{"compound": "cubic RhCoHgAl", "space_group": "F4̄3m", "method": "DFT-PBEsol", "density [g/cm³]": 11.38, "mean distance to the nearest neighbour [Å]": 2.642, "lattice constant a [Å]": 6.103, "mean distance from the Hg site to its 8 nearest neighbours [Å]": 2.642}